Task: estimate the HSE06 on r2SCAN geometries result for an O atom (bonded to 2 In and 2 Zn; 2.92 Å from the defect) at interstitial H (charge -1; as H on metal; nearest metals Zn at 1.8 Å, In at 1.9 Å, Ga at 2.6 Å, Zn at 2.7 Å and Ga at 3.4 Å) in amorphous InGaZnO4 with a low mass density of 5.53 g cm⁻³ (remark: such values missed their lab check; a learned potential made the glass; usually not the lowest form at this charge).
Answer: ¹⁷O NMR quadrupolar coupling parameter C_Q -3.20 MHz